Calculated properties

an O vacancy holding one H in amorphous In-Ga-Zn oxide (In:Ga:Zn = 3:1:2), Fermi level at the conduction band minimum, against ½O2 and ½H2 | HSE06 (remark: a learned potential made the glass; not checked against measurements; some of its traps are shallow in r2SCAN, and may ionise in a larger cell) | site-to-site standard deviation of the formation energy in charge state -1: 0.55 eV
O vacancy with one H inside, in amorphous InGaO (cation ratio In:Ga = 2:1), Fermi level at E_c, μ referenced to ½E[O₂] and ½E[H₂] | DD-PBE0 (remark: a learned potential made the glass; not checked against measurements) | site-to-site standard deviation of the formation energy in charge state +1: 0.36 eV
an O vacancy holding one H in amorphous In-Sn-Zn oxide (In:Sn:Zn = 3:1:2), Fermi level at the conduction band minimum, against ½O2 and ½H2 | HSE06 (remark: a learned potential made the glass; not checked against measurements) | site-to-site standard deviation of the formation energy in charge state +1: 0.32 eV
substitutional Cl at the O site in low-density amorphous InGaZnO₄ (ρ = 5.53 g/cm³), Fermi level at E_c, μ referenced to ½E[Cl₂] and ½E[O₂] | DD-PBE0 (remark: a learned potential made the glass; not checked against measurements) | site-to-site standard deviation of the formation energy in charge state +1: 0.55 eV
substitutional nitrogen impurity (N_O) in amorphous In-Ga-Zn-O of composition In:Ga:Zn = 1:2:1, Fermi level at E_c, μ referenced to ½E[N₂] and ½E[O₂] | DD-PBE0 (remark: a learned potential made the glass; not checked against measurements, and a related check on crystals missed; a single hole may be bound too weakly) | site-to-site standard deviation of the formation energy in charge state 0: 0.20 eV
H interstitial in an amorphous In-Zn mixed oxide (In:Zn = 2:1 by moles of metal), E_F − E_CBM = 0, Δμ = 0 with respect to ½H₂ | HSE06 (remark: a learned potential made the glass; not checked against measurements) | site-to-site standard deviation of the formation energy in charge state +1: 0.23 eV
O-vacancy defect in a-In-Ga-Zn-O of metal composition In:Ga:Zn = 1:4:1 (atomic), E_F − E_CBM = 0, Δμ = 0 with respect to ½O₂ | r2SCAN (remark: a learned potential made the glass; not checked against measurements; some of its traps are shallow in r2SCAN, and may ionise in a larger cell) | site-to-site standard deviation of the formation energy in charge state 0: 0.37 eV
F on O's site in amorphous In-Zn oxide (In:Zn = 1:5), Fermi level at the conduction band minimum, against ½F2 and ½O2 | HSE06 (relaxed in HSE06) (remark: a learned potential made the glass; not checked against measurements) | site-to-site standard deviation of the formation energy in charge state +1: 0.34 eV
substitutional F on the O site in amorphous Ga-Zn-O (Ga:Zn = 1:5), Fermi level at E_c, μ referenced to ½E[F₂] and ½E[O₂] | r2SCAN (remark: a learned potential made the glass; not checked against measurements) | site-to-site standard deviation of the formation energy in charge state +1: 0.31 eV
substitutional fluorine impurity (F_O) in amorphous In-Ga-Zn-O of composition In:Ga:Zn = 5:1:6, Fermi level at E_c, μ referenced to ½E[F₂] and ½E[O₂] | HISS (remark: a learned potential made the glass; not checked against measurements; some sites trap no further electrons; some of its traps are shallow in r2SCAN, and may ionise in a larger cell) | site-to-site standard deviation of the formation energy in charge state -1: 0.64 eV
an O vacancy in amorphous In-Ga-Zn oxide (In:Ga:Zn = 4:1:1), Fermi level at the conduction band minimum, against ½O2 | DD-PBE0 (remark: a learned potential made the glass; not checked against measurements) | site-to-site standard deviation of the formation energy in charge state +2: 0.58 eV
O vacancy with one H inside, in amorphous InGaO (cation ratio In:Ga = 3:1), Fermi level at E_c, μ referenced to ½E[O₂] and ½E[H₂] | HSE06 (remark: a learned potential made the glass; not checked against measurements; some of its traps are shallow in r2SCAN, and may ionise in a larger cell) | site-to-site standard deviation of the formation energy in charge state -1: 0.53 eV
substitutional nitrogen impurity (N_O) in amorphous In-Ga-Zn-O of composition In:Ga:Zn = 4:2:3, Fermi level at E_c, μ referenced to ½E[N₂] and ½E[O₂] | r2SCAN (remark: a learned potential made the glass; not checked against measurements, and a related check on crystals missed; a single hole may be bound too weakly) | site-to-site standard deviation of the formation energy in charge state 0: 0.18 eV
substitutional nitrogen impurity (N_O) in amorphous In-Ga-Zn-O of composition In:Ga:Zn = 5:1:3, Fermi level at E_c, μ referenced to ½E[N₂] and ½E[O₂] | HSE06 (relaxed in HSE06) (remark: a learned potential made the glass; not checked against measurements, and a related check on crystals missed) | site-to-site standard deviation of the formation energy in charge state +1: 0.36 eV | site-to-site standard deviation of the formation energy in charge state 0: 0.24 eV | site-to-site standard deviation of the formation energy in charge state -1: 0.41 eV
F on O's site in amorphous In-Ga-Zn oxide (In:Ga:Zn = 1:3:6), Fermi level at the conduction band minimum, against ½F2 and ½O2 | HSE06 (remark: a learned potential made the glass; not checked against measurements) | site-to-site standard deviation of the formation energy in charge state +1: 0.26 eV
two H trapped at one O vacancy in amorphous Ga₂O₃, Fermi level at E_c, μ referenced to ½E[O₂] and ½E[H₂] | r2SCAN (remark: a learned potential made the glass; not checked against measurements) | site-to-site standard deviation of the formation energy in charge state +2: 0.22 eV | site-to-site standard deviation of the formation energy in charge state 0: 0.25 eV